Calculations on Ga4Sb2AsP [P-42m] with GGA-PBE (remark: doubtful) yield a Voigt–Reuss–Hill shear modulus of 27.69 GPa, a VRH-averaged elastic modulus E of 70.90 GPa, an elastic stiffness constant C11 of 81.19 GPa, an elastic stiffness constant C12 of 43.11 GPa, an elastic stiffness constant C13 of 36.66 GPa and an elastic stiffness constant C33 of 88.64 GPa.
With EAM (force field), we obtain for Al2Ni2CoTi [Amm2] (remark: doubtful: it relaxed to a cell whose proportions differ from the given one's by over 8%) a Voigt–Reuss–Hill shear modulus of 35.49 GPa, a VRH-averaged elastic modulus E of 93.45 GPa, a ν (Hill average) of 0.316, a longitudinal sound velocity v_l (polycrystalline) of 4.894 km s⁻¹, a transverse elastic wave velocity in the polycrystal of 2.536 km s⁻¹ and a Θ_D (elastic) of 351.1 K.
With MACE-MPA-0 (machine-learned potential), we obtain for NaLaOS [P4/nmm] a Voigt–Reuss–Hill shear modulus of 30.19 GPa, a VRH-averaged elastic modulus E of 77.61 GPa, an elastic stiffness constant C11 of 116.4 GPa, an elastic stiffness constant C12 of 31.61 GPa, an elastic stiffness constant C13 of 36.83 GPa and an elastic stiffness constant C33 of 100.1 GPa.
Calculations on Ni2BiSb [P-6m2] with SevenNet-0 (machine-learned potential) yield a Voigt–Reuss–Hill shear modulus of 27.51 GPa, a VRH-averaged elastic modulus E of 75.85 GPa, an elastic stiffness constant C11 of 141.1 GPa, an elastic stiffness constant C12 of 93.74 GPa, an elastic stiffness constant C13 of 78.60 GPa and an elastic stiffness constant C33 of 151.4 GPa.
With DFT-LDA, we obtain for GeSSe [P3m1] a Voigt–Reuss–Hill shear modulus of 22.24 GPa, a VRH-averaged elastic modulus E of 56.90 GPa, an elastic stiffness constant C11 of 137.0 GPa, an elastic stiffness constant C12 of 49.61 GPa, an elastic stiffness constant C13 of 22.95 GPa and an elastic stiffness constant C33 of 31.72 GPa.
Calculations on ordered Sc0.8In0.2N [R-3m] with PET-MAD-S 1.6 (machine-learned potential) yield a Voigt–Reuss–Hill shear modulus of 143.6 GPa, a VRH-averaged elastic modulus E of 346.4 GPa, an elastic stiffness constant C11 of 408.1 GPa, an elastic stiffness constant C12 of 97.37 GPa, an elastic stiffness constant C13 of 87.56 GPa and an elastic stiffness constant C33 of 407.9 GPa.
With PET-OMat-S (machine-learned potential), we obtain for SnGe4Pb [P3m1] a Voigt–Reuss–Hill shear modulus of 24.69 GPa, a VRH-averaged elastic modulus E of 62.41 GPa, an elastic stiffness constant C11 of 80.10 GPa, an elastic stiffness constant C12 of 28.58 GPa, an elastic stiffness constant C13 of 22.41 GPa and an elastic stiffness constant C33 of 89.22 GPa.
With CHGNet 0.3.0 (machine-learned potential), we obtain for ReLi4O4 [I4/m] (remark: doubtful: it relaxed to a cell whose proportions differ from the given one's by over 8%) a Voigt–Reuss–Hill shear modulus of 38.97 GPa, a VRH-averaged elastic modulus E of 105.8 GPa, an elastic stiffness constant C11 of 200.6 GPa, an elastic stiffness constant C12 of 118.4 GPa, an elastic stiffness constant C13 of 49.67 GPa and an elastic stiffness constant C33 of 281.9 GPa.